amorphous SiO2 with a free OH density of 1.4 nm⁻², etch step (*O)3Si(OH) + HF(g) + H2O(g) → (*O)2SiF(OH) + *OH + H2O(g) (HF breaking the Si-O back bond, with H2O as the proton's relay), Si site, reactant r(Si-O) = 1.62, 1.63, 1.65, 1.66 Å, rupture of the 1.66 Å bond, A_cell = 1.45 nm² / r2SCAN+rVV10 (remark: this method missed its lab check on barriers; one patch of a glass that a learned potential made; one site of one small amorphous model; the surface is metastable, as it has a lower form) / barrier height relative to the separated reactants -0.78 eV / reverse activation energy relative to the adsorbed products 2.01 eV
bare TiN(100) slab, reaction [C4H7O]* + Ru(PhEt)(Et-chd) → [C4H7O]Ru(PhEt)* + Et-chd (Ru(PhEt)(Et-chd) = (1-ethyl-1,4-cyclohexadiene)(ethylbenzene)ruthenium) at a full inhibitor layer of butanal (bound by butanal → C4H7O* + ½ H2; 5.6 per nm²), less one molecule per cell,, slab cell with a surface area of 1.78 nm² / optB88-vdW//r2SCAN+rVV10 (remark: not checked against measurements; from a constrained structure, not a true saddle; the true top may be higher) / TS energy relative to separated reactants 1.88 eV / activation barrier from the adsorbed state 2.81 eV
a-SiCN:H with 39 at.% H (modeled as Si36N22C28H54), reaction Si-N + CH3OH → Si-OCH3 + H-N of one molecule with one Si-N bond, one representative bond of length 1.76 Å between the attacked Si (bound to 4 N) and the departing N (bound to 1 H and 2 Si, at 112° and 113° to the bond) / r2SCAN+rVV10 (remark: barely checked against measurements; the glass is a bond-switching model; probably about 0.2 eV too low, to judge by coupled cluster on molecules; the highest of 2 saddles) / saddle-point energy (isolated molecule + pristine glass taken as zero) 2.28 eV / reaction barrier measured from the molecule's most stable state beside the bond 2.95 eV
bare ruthenium(0001), reaction Hf(MeCp)2Me(OMe) → C14H19HfO* + H* (by C-H scission; Hf(MeCp)2Me(OMe) = methoxo(methyl)bis(methylcyclopentadienyl)hafnium) at a full inhibitor layer of aniline (bound by aniline → C6H6N* + ½ H2; 1.9 per nm²), slab cell with a surface area of 1.57 nm² / rev-vdW-DF2//r2SCAN+rVV10 (remark: not checked against measurements) / TS energy relative to separated reactants -0.24 eV / activation barrier from the adsorbed state 0.66 eV / inhibitor-induced shift in transition-state energy (inhibited minus uninhibited surface, each at its best site) 1.49 eV / E(adsorbed products) − E(separated reactants) -1.02 eV
amorphous Si36F8O68 representing fluorosilicate glass (SiOF) with 7 at.% F, reaction Si-O + H2O → Si-OH + H-O of one molecule with one Si-O bond, single typical site: bond length 1.62 Å, Si under attack with 4 O neighbors, departing O with 2 Si neighbors and a bond angle of 135° / r2SCAN on r2SCAN+rVV10 geometries (remark: barely checked against measurements; the glass is a bond-switching model; probably about 0.2 eV too low, to judge by coupled cluster on molecules) / saddle-point energy (isolated molecule + pristine glass taken as zero) 1.47 eV / reaction barrier measured from the molecule's most stable state beside the bond 1.76 eV
OH-terminated amorphous Al2O3 (7.2 OH nm⁻²), reaction O-H* + AlMe2(OiPr) → O-AlMe(OiPr)* + CH4 (AlMe2(OiPr) = isopropoxodimethylaluminium) at a full inhibitor layer of bis(dimethylamino)dimethylsilane (bound by SiMe2(NMe2)2 + H* → SiC4H12N* + C2H7N; 1.8 per nm²), slab cell with a surface area of 1.11 nm² / optB88-vdW//r2SCAN+rVV10 (remark: not checked against measurements; one patch of a glass that a learned potential made; the slab has a lower form) / TS energy relative to separated reactants -0.98 eV / activation barrier from the adsorbed state 0.99 eV / inhibitor-induced shift in transition-state energy (inhibited minus uninhibited surface, each at its best site) 0.83 eV / E(adsorbed products) − E(separated reactants) -2.96 eV / overall energy change of reaction from isolated reactants to isolated products -2.60 eV
bare tungsten(110), reaction Mo(cht)(CO)3 → Mo(cht)(CO)2* + CO* (Mo(cht)(CO)3 = tricarbonyl(cycloheptatriene)molybdenum) at a full inhibitor layer of acetic acid (bound by AcOH → C2H3O2* + ½ H2; 7.4 per nm²), less one molecule per cell,, slab cell with a surface area of 1.48 nm² / rev-vdW-DF2//r2SCAN+rVV10 (remark: not checked against measurements; a lower path may exist; an unconfirmed saddle) / TS energy relative to separated reactants 1.66 eV / activation barrier from the adsorbed state 2.11 eV / inhibitor-induced shift in transition-state energy (inhibited minus uninhibited surface, each at its best site) 6.88 eV
bare molybdenum(110), reaction [C4H7O]* + MoCl5 → Cl* + [C4H7O]MoCl4* at a full inhibitor layer of butanal (bound by butanal → C4H7O* + ½ H2; 5.9 per nm²), less one molecule per cell,, slab cell with a surface area of 1.54 nm² / optB88-vdW//r2SCAN+rVV10 (remark: not checked against measurements; from a constrained structure, not a true saddle; the top may be a constrained point on the way into the layer) / TS energy relative to separated reactants -1.36 eV
amorphous Si3N4 with 4.3 NH2 and 4.3 NH per nm², reaction Mo(C6H6)2 → Mo(C6H6)* + C6H6 at a full inhibitor layer of acetylacetone (enol) (bound by Hacac + NH2* → C5H7O2* + NH3; 3.4 per nm²), less one molecule per cell,, 1.16 nm² cell / optB88-vdW//r2SCAN+rVV10 (remark: not checked against measurements; a structure isn't fully relaxed; an unconfirmed saddle; its edge-sharing tetrahedra may be unusually reactive; one patch of a glass that a learned potential made; the slab has a lower form) / TS energy relative to separated reactants 1.36 eV / inhibitor-induced shift in transition-state energy (inhibited minus uninhibited surface, each at its best site) 0.33 eV
OH-terminated amorphous HfO2 (6.7 OH nm⁻²), reaction O-H* + HfCp2Cl2 → O-Hf(C5H5)Cl2* + CpH (HfCp2Cl2 = dichlorobis(cyclopentadienyl)hafnium) at a full inhibitor layer of bis(dimethylamino)dimethylsilane (bound by SiMe2(NMe2)2 + H* → SiC4H12N* + C2H7N; 1.7 per nm²), slab cell with a surface area of 1.19 nm² / rev-vdW-DF2//r2SCAN+rVV10 (remark: not checked against measurements; from a constrained structure, not a true saddle; one patch of a glass that a learned potential made) / TS energy relative to separated reactants 1.97 eV / activation barrier from the adsorbed state 2.58 eV / inhibitor-induced shift in transition-state energy (inhibited minus uninhibited surface, each at its best site) 2.39 eV
a-SiBCN containing 8 at.% H (Si28B24N54C8H10 cell), reaction B-N + H2 → B-H + H-N of one molecule with one B-N bond, for cleavage of one 1.46 Å bond selected for a low saddle-point energy, between the attacked B (bonded to 1 N, 2 C) and the leaving N (bonded to 1 B, 2 Si, at 98° and 130° to the bond) / rev-vdW-DF2 on r2SCAN+rVV10 geometries (remark: barely checked against measurements; the glass is a bond-switching model; this glass's gap and easiest reactions may be those of defects; probably about 0.2 eV too low, to judge by coupled cluster on molecules; the attacked bond doesn't fully break) / saddle-point energy (isolated molecule + pristine glass taken as zero) 1.01 eV / reaction barrier measured from the molecule's most stable state beside the bond 1.20 eV
a-SrTiO3, reaction Sr-O + H2O → Sr-OH + H-O of one molecule with one Sr-O bond, at one 2.41 Å bond picked for a low product, with the attacked Sr bonded to 7 O, and the leaving O to 1 Ti and 3 Sr at angles of 98°, 112° and 116° to the bond / r2SCAN+rVV10 (remark: barely checked against measurements; a learned potential made the glass; other bonds change too; probably about 0.2 eV too low, to judge by coupled cluster on molecules; the search is unsure in glasses with a metal; the attacked bond doesn't fully break) / saddle-point energy (isolated molecule + pristine glass taken as zero) -0.65 eV / reaction barrier measured from the molecule's most stable state beside the bond 0.57 eV
a-SiOCN containing 11 at.% H (Si40O40N18C10H14 cell), reaction Si-O + H2 → Si-H + H-O of one molecule with one Si-O bond, attack on Si bonded to 3 O and 1 C, cleaving one typical 1.63 Å bond to O that bridges 2 Si at 160° / rev-vdW-DF2 on r2SCAN+rVV10 geometries (remark: barely checked against measurements; the glass is a bond-switching model; probably about 0.2 eV too low, to judge by coupled cluster on molecules) / saddle-point energy (isolated molecule + pristine glass taken as zero) 2.77 eV / reaction barrier measured from the molecule's most stable state beside the bond 2.50 eV
disordered RuO2 on Ru(0001) with an OH density of 3.8 nm⁻² (ruthenium native-oxide model), reaction Ru(tmm)(CO)3 → Ru(tmm)(CO)2* + CO (Ru(tmm)(CO)3 = tricarbonyl(trimethylenemethane)ruthenium) at a full inhibitor layer of butanethiol (bound by BuSH + OH* → C4H9S* + H2O; 3.8 per nm²), less one molecule per cell,, slab cell with a surface area of 1.57 nm² / r2SCAN+rVV10 (remark: not checked against measurements; a spectator ligand has slipped on or left its metal; an unconfirmed saddle; its electronic state is in doubt; one patch of a glass that a learned potential made; the reference layer relaxed to a lower form) / TS energy relative to separated reactants 2.01 eV / inhibitor-induced shift in transition-state energy (inhibited minus uninhibited surface, each at its best site) 1.69 eV
hydroxylated m-ZrO2(-111) surface (4.5 bridging OH/nm²), reaction [C5H13O2Si]* + Ru(tmm)(CO)3 → [C5H13O2Si]Ru(tmm)(CO)2* + CO (Ru(tmm)(CO)3 = tricarbonyl(trimethylenemethane)ruthenium) at a full inhibitor layer of trimethoxy(propyl)silane (bound by Si(nPr)(OMe)3 + H* → SiC5H13O2* + CH4O; 2.3 per nm²), less one molecule per cell,, slab cell with a surface area of 1.33 nm² / rev-vdW-DF2//r2SCAN+rVV10 (remark: not checked against measurements; from a constrained structure, not a true saddle) / TS energy relative to separated reactants 2.78 eV / activation barrier from the adsorbed state 3.64 eV
native oxide of tungsten, modeled as amorphous WO3 with 4.1 OH per nm², reaction [C2H3O2]* + MoO2Cl2 → Cl* + [C2H3O2]MoO2Cl at a full inhibitor layer of acetic acid (bound by AcOH + OH* → C2H3O2* + H2O; 3.4 per nm²), slab cell with a surface area of 1.46 nm² / HSE06-D3(BJ)//r2SCAN+rVV10 (remark: not checked against measurements; one patch of a glass that a learned potential made) / TS energy relative to separated reactants 1.24 eV / activation barrier from the adsorbed state 2.30 eV / E(adsorbed products) − E(separated reactants) -0.33 eV / overall energy change of reaction from isolated reactants to isolated products 0.12 eV